DFT results

Within r²SCAN+rVV10, 3-hexyne adsorbed on a-Al2O3 (7.2 OH/nm²) (1.11 nm² surface unit cell) (remark: includes a surface proton's move; one patch of a glass that a learned potential made; the slab has a lower form) is found to have a change in the cell's dipole moment on adsorption (positive if its positive end points outward) of 0.05 e Å, a zero-point correction to the adsorption energy of 0.04 eV and a harmonic entropy of adsorption (250 °C, 1 bar) of -166 J/(mol K).
An O atom (of a hydroxyl; neighbours In at 2.11 Å (which has 4 O), In at 2.13 Å (5 O); H at 0.964 Å; 0.96 Å from the defect) at an O vacancy holding two H (charge +2; as one H on metal and a hydroxyl; the missing O was bonded to 2 In and 2 Zn; nearest metals In at 2.0 Å, In at 2.2 Å, Zn at 2.2 Å, Zn at 2.3 Å and Ga at 3.4 Å) in low-density amorphous InGaZnO4 (5.24 g/cm³) was studied in HSE06 on r²SCAN geometries (remark: such values missed their lab check; a learned potential made the glass), where its quadrupole coupling C_Q of ¹⁷O equals -6.88 MHz and its field-gradient asymmetry η equals 0.43.
a vacuum-separated HfO2 (101) slab containing 8 cation planes and constructed from the non-centrosymmetric orthorhombic structure (space group Pca2_1) (polar axis ∥ c, HCl coverage of 3 per 36 Å² cell on each face, face signs from as-cut P) was studied in r²SCAN+rVV10 (remark: not checked against measurements; the film left that phase as it relaxed, and what it became depends on the search), where its excess energy per surface area (mean of both faces, relative to the crystal and free HCl at 0 K) equals -0.062 J/m², its energy relative to the bulk monoclinic (P21/c) phase and free HCl at 0 K equals 27.1 meV per cation and its energy change from the bare film (per HCl taken up, negative if favorable) equals -1.841 eV.
The reaction Mo(cht)(CO)3 → Mo(cht)(CO)2* + CO (Mo(cht)(CO)3 = tricarbonyl(cycloheptatriene)molybdenum) at a full inhibitor layer of bis(dimethylamino)dimethylsilane (bound by SiMe2(NMe2)2 + H* → SiC4H12N* + C2H7N; 2.1 per nm²) on a-SiO2 (4.1 OH/nm²) (1.45 nm² surface unit cell) was studied in ωB97M-V//r²SCAN+rVV10 (remark: not checked against measurements; an unconfirmed saddle; one patch of a glass that a learned potential made; other bonds change too; the slab has a lower form), where its transition-state energy (relative to the separated reactants) equals 1.25 eV, its activation barrier (from the adsorbed state) equals 2.17 eV and its shift of the transition-state energy by the inhibitor (inhibited less uninhibited surface, each at its best site) equals 0.90 eV.
the reaction Ru(cyclo[C(CH(CH2)(CH3))CHCHC(CH3)CHCH])(chd)* → Ru(chd)* + cyclo[C(CH(CH2)(CH3))CHCHC(CH3)CHCH]* on Ru(10-15) (chd: 1,3-cyclohexadiene) was studied in rev-vdW-DF2 (remark: the barrier may be too low, as DFT didn't follow the whole path), where its Ru-C distance in the transition state (breaking bond) equals 2.55 Å, its magnitude of the transition state's imaginary frequency (rigid slab) equals 130 cm-1, its net Bader charge on the adsorbate in the transition state equals -0.87 e and its zero-point correction to the forward barrier equals -0.01 eV.
Si2H6 adsorbed on Si(110) at 1 ML H coverage (one H on every top-layer Si) (1.25 nm² surface unit cell) was studied in HSE06-D3(BJ)//r²SCAN+rVV10 (remark: not checked against measurements), where its molecular adsorption energy (negative if bound) equals -0.34 eV.
the gas-phase dissociative ionization e⁻ + Mg(NMe2) → Mg⁺ + NMe2 + 2 e⁻ was studied in PBE0-D3(BJ)//ωB97X-D3(BJ) (remark: not checked against measurements), where its thermochemical threshold energy at 0 K equals 8.80 eV.
the gas-phase electron-impact dissociative ionization e + SiF(OH)3 → Si(OH)3⁺ + F + 2e was studied in ωB97M-V//ωB97X-D3(BJ) (remark: not checked against measurements), where its thermochemical threshold energy at 0 K equals 13.66 eV.
One He atom in amorphous phase of Si3N4 (lowest-energy solute site in one amorphous cell, centred 2.45 Å from the nearest atom of the solute-free host, minimum solute–host separation r(He–N) = 2.49 Å) was studied in r²SCAN on r²SCAN+rVV10 geometries (remark: not checked against measurements; a learned potential made the glass), where its solution energy (from the free gas, negative if bound) equals 0.25 eV.
the sublimation 1/2 Al2(C7H8NO)2(Me)4(s) → AlC9H14NO(g) (C7H8NO has SMILES CC([O-])c1ccccn1) (molecular solid, space group: P2/c, formula units per primitive cell: 2, packing: hypothetical, from the Ga analog) was studied in r²SCAN+rVV10//rev-vdW-DF2 (remark: the same calculation in rev-vdW-DF2 missed its lab check on differences between like compounds), where its static sublimation energy (no vibrations) equals 155.7 kJ/mol and its sublimation enthalpy at 298 K (estimated as the static energy minus 2RT) equals 150.8 kJ/mol.
Within HSE06, the H_i-V_B associate in cubic BAs (most stable geometry for each charge state) (remark: it may have changed its form; not checked against measurements) is found to have a change in formation energy at +2% biaxial strain in the (001) plane in the most favourable orientation (charge -1, Fermi level at the valence band top) of -364 meV.
Within HSE06, a N_i center in beta-Ga2O3 (space group C2/m) (charge +1, spin 1, about Cs symmetry, nucleus: O with 3 Ga at 1.84 to 1.94 Å, 3.4 Å from the atom with the most spin, mean of 2 alike) is found to have a net p spin on the atom (in its PAW sphere) of 0.011 electrons.